When an O atom (bonded to 4 In at 2.17 to 2.22 Å) in indium gallium oxide (amorphous, 2 In per 1 Ga) (quenched structure 5, no defects) is calculated with r²SCAN (remark: such values missed their lab check; a learned potential made the glass; the sign means little, as η is near 1), the ¹⁷O quadrupolar coupling constant C_Q is -1.12 MHz and the electric field gradient asymmetry parameter is 0.98.
We ran r2SCAN+rVV10 on ZnEt2 adsorbed on bare anatase TiO2(001) (coverage 0.78 per nm², reacted: split into ZnC2H5 (on O and Ti) and C2H5 (on Ti), 1 Zn-C bond opened) (remark: not checked against measurements; the real surface's reconstruction is left out; the surface is metastable, as it has a lower form; other products may be lower) and found that its energy change on reactive adsorption of the gas-phase molecule (negative if exothermic) is -2.28 eV.
We ran HSE06 on r2SCAN geometries on an O atom (bonded to 3 Ga at 1.80 to 2.00 Å) in indium gallium oxide (amorphous, 1 In per 5 Ga) (quenched structure 7, no defects) (remark: such values missed their lab check; a learned potential made the glass) and found that its ¹⁷O quadrupolar coupling constant C_Q is 5.55 MHz.
When an O atom (bonded to 2 Ga and 1 Zn at 1.85 to 1.97 Å) in amorphous Ga-Zn oxide (Ga:Zn = 2:1) (defect-free, quenched sample 5) is calculated with HSE06 on r2SCAN geometries (remark: such values missed their lab check; a learned potential made the glass), the ¹⁷O quadrupolar coupling constant C_Q is 5.38 MHz.
We ran r2SCAN on r2SCAN+rVV10 geometries on an N atom (bonded to 2 C and Si) of intact adsorbed SiH(NMe2)3 on hydroxylated monoclinic ZrO2(-111), with 4.5 bridging OH per nm² (coverage 0.75 per nm²) (remark: a bond of the surface opens) and found that its Bader atomic charge q(N) in the electronic ground state is -1.56 e, its Bader charge of N with the core hole (hole charge included) is -1.34 e and its change in adsorbate Bader electron population from the ground state to the core-hole state (overestimates electron transfer) is 0.12.
We ran HSE06 on r2SCAN geometries on the recoil ejection of Si from the surface of bare Si(111), with adatoms and rest atoms (2×2) (Si given momentum along the outward surface normal, 4 Si-Si bonds to the rest of the surface, no atom above it, 1.54 nm² cell, 0 K) (remark: the same calculation in r2SCAN missed its lab check on differences between elements' cohesive energies) and found that its frozen-geometry removal energy E_rem of neutral Si is 6.10 eV.
When Ge-H cleavage, Ge(SiH3)3-H cluster for SiGe, acid hydrolysis with H3O⁺, aqueous (reactants plus 3 explicit H2O, etchant conc. 1 M, direct non-adduct route) is calculated with PBE0-D3(BJ)/SMD//B3LYP-D4 (remark: this method missed its lab check), the G(reactant complex) − G(separated reactants) at 25 °C is 32.1 kJ/mol, the Gibbs energy of activation Δ‡G from separated reactants (germanium–oxygen bond formation, germanium–hydrogen bond cleavage and hydrogen transfer, T = 25 °C) is 149.3 kJ/mol and the free energy of the product complex with respect to the isolated reactants at 25 °C is 47.5 kJ/mol.
We ran ωB97M-V//ωB97X-D3(BJ) on the gas-phase dissociative ionization e⁻ + MnCp(CO)2(PF3) → MnCp(CO)(PF3) + CO⁺ + 2 e⁻ (remark: not checked against measurements; the double hybrid and the other functionals disagree; a ground state's spin is unsure) and found that its thermochemical threshold Eth(0 K) is 16.12 eV.
When vacancy-mediated migration of Mn in zirconium boride (space group P6/mmm) (Zr sublattice, paired with V_Zr, rich limits at the elemental references or the onset of spontaneous vacancy formation, other compounds not considered) is calculated with PBEsol on r2SCAN geometries (remark: the same calculation in r2SCAN missed its lab check; may not be converged with the cell's size; diffusion in real samples may be far faster), the Q with thermal equilibrium vacancies (Zr-rich limit) is 10.73 eV and the Q with thermal equilibrium vacancies (B-rich limit) is 7.49 eV.
We ran r²SCAN on Nb impurity at the Sigma 11 (113) symmetric tilt boundary about [1-10] in fcc Ir (most favorable segregation site, 1 solute per 0.86 nm²) and found that its minimum Nb-Ir distance from the solute is 2.73 Å, its q_Bader of the Nb solute is 1.64 e and its Voronoi volume VV of solute Nb is 15.1 Å³.
We ran rev-vdW-DF2 on the band of the bend of CH bonded to two C and Ru (mixed with the bend of CH bonded to two C; the 3rd highest in wavenumber of 6 such; 2 modes per cell) at the reacting site before the step C5H5* + H* → CpH (earlier: CpH dissociates at a bond to H) on Ru(0001) with no preadsorbed species (1.0 nm² surface cell) (remark: such values missed their lab check in r2SCAN+rVV10) and found that its intensity-weighted mean harmonic frequency is 1025 cm-1.
We ran RPBE//rev-vdW-DF2 on NiCp(NO) adsorbed on Ni-terminated δ-Ni2Si(100) (axes b < a < c) precovered with 7.6 H per nm² (supercell area of 1.05 nm²) (remark: the same calculation in rev-vdW-DF2 missed its lab check on clean surfaces; the layer rearranges into a higher form than its reference, and a lower one may exist; an adsorbate's ring lies on the surface, and has nearly left its metal) and found that its adsorption energy penalty vs. the clean surface (positive = weaker binding) is 0.52 eV.
When ring SiF2O(SiH2O) (cluster model of strained SiO2), Si-O bond of SiF2-O, hydrolysis in water assisted by H3PO4 (with 3 extra explicit water molecules and 1 M etchant, via an associative route) is calculated with PBE0-D3(BJ)/SMD//B3LYP-D4 (remark: this method missed its lab check; no saddle was found, so a constrained structure stands in for it; in ωB97M-V/SMD it lies below a neighboring minimum, so is no barrier from that side), the G(TS1) − G(separated reactants) for Si–O formation at 25 °C is 25.8 kJ/mol.
We ran LAK on r2SCAN geometries on an O atom (bonded to 3 Ga; 3.98 Å from the defect) at interstitial H (charge +1; as a hydroxyl; nearest metals Zn at 2.4 Å, Ga at 2.5 Å, Zn at 2.6 Å, Ga at 2.6 Å and Zn at 2.8 Å) in gallium zinc oxide (amorphous, 1 Ga per 5 Zn) (remark: such values missed their lab check; a learned potential made the glass) and found that its ¹⁷O quadrupolar coupling constant C_Q is 4.12 MHz.
When an O atom (bonded to 3 Ga; 3.28 Å from the defect) at an O vacancy (charge +2; the missing O was bonded to 2 Ga and 1 Zn; nearest metals Zn at 1.5 Å, Ga at 2.1 Å, Ga at 2.9 Å, Zn at 3.1 Å and Ga at 3.3 Å) in gallium zinc oxide (amorphous, 1 Ga per 1 Zn) is calculated with LAK on r2SCAN geometries (remark: such values missed their lab check; a learned potential made the glass; includes a lasting rearrangement of the glass), the ¹⁷O quadrupolar coupling constant C_Q is 5.31 MHz.
When the reaction H2Se(g) → SeH* + H* (dissociative adsorption; SeH goes to the Ga atom and H to the As atom) at two bonded surface atoms (bare Ga and bare As) on clean GaAs(110) (1.35 nm² cell) is calculated with rev-vdW-DF2//r2SCAN+rVV10 (remark: not checked against measurements), the E_ads of the unreacted molecule (negative = bound) is -0.77 eV and the overall reaction energy, from the separated reactants to the product is -0.94 eV.